{"compound": "bilayer of α-In2Se3-type In2S3 (fourfold side down) on α-In2Se3-type In2S3 (fourfold side up) with its upper layer shifted 7/12 of the cell's long diagonal from AcBbA AcCbA stacking", "system": "sites lettered from the bottom, anions in capitals, AcBbA BaAcB is at 1/3", "method": "r2SCAN+rVV10", "remark": "not checked against measurements; a layer's own planes slip at some shifts, so it may keep its form only by symmetry", "energy relative to AcBbA BaAcB stacking [meV per unit cell]": 15.35, "vdW gap d_vdW (atomic plane to atomic plane) [Å]": 3.071}